Computed values

ScIn$_7$N$_8$ in C2/m, No. 12, neutral nitrogen vacancy (VN) (site 1 of 4), 32-atom simulation cell by HSE → theoretical widest gap near the Fermi level 0.670 eV, theoretical gap between filled and empty levels 0.000 eV
Mg5AgSn4 in P4/mmm by r²SCAN → formation energy -0.1 eV/atom
Hg3BiI3 in Pm by vdW-DF3-opt1 (remark: doubtful: it includes the strain energy of another functional's geometry) → formation energy -0.3 eV/atom
lead hexafluorozirconate (PbZrF$_6$) in Cmme, No. 67, (110)-oriented surface, film thickness 12.5 Å by HSE → surface energy 0.3 J/m2
Sc$_2$AgAuAl$_2$ in P3, No. 143 by r²SCAN (remark: doubtful) → energy of mixing from ScAuAl and ScAgAl in the P-62c structure 2.062 meV/atom
YScTi$_2$V$_2$Ir$_4$ in C222, No. 21 by WC (remark: doubtful: it includes the strain energy of another functional's geometry) → energy of mixing from YTiVIr2 and ScTiVIr2 in the I-4m2 structure 2.647 meV/atom
Ti$_9$VSi$_6$ in P312, No. 149, neutral titanium vacancy (Vac$_{\mathrm{Ti}}$) (site 1 of 4), 32-atom supercell, referenced to the pure elements by r²SCAN+rVV10 → formation energy 2.9 eV
HfPd8Al2 in Immm, (001) surface, 18.2 Å film by HSEsol → density of states within about 0.2 eV of the Fermi level 0.239 states/eV per atom
Pb$_2$TiNbO$_6$ in P4/mmm, No. 123, substitutional bismuth on the lead site (BiPb), site fraction 1/8 by DFT-LDA (remark: doubtful: it includes the strain energy of another functional's geometry) → substitution energy 1.7 eV
La3NiSi3 in Imm2, (010) surface, 10.8 Å film by r²SCAN → mean distance to the nearest neighbour 2.655 Å, distance between the film's outermost nuclei 8.870 Å, shortest distance between two atoms 2.275 Å
MgSc4Zr in P4/mmm, (101) surface, 12.4 Å film by r²SCAN → mean distance to the nearest neighbour 3.109 Å, distance between the film's outermost nuclei 11.29 Å, shortest distance between two atoms 3.005 Å
PdTeI2 in P21/m, sheet, 2 layers by r²SCAN+D3(BJ) → cleavage energy 0.3 J/m2